First-principles data

Al₄Ni₂PtRu [R3̄m, rhombohedral] by SevenNet-0 (machine-learned potential) → volume per atom 13 Å³ per atom
BaO₆SrZr₂ [Amm2, orthorhombic], +1.12% shear strain between [100] and [010] by HSE06@PBE → theoretical electronic band gap 5.1 eV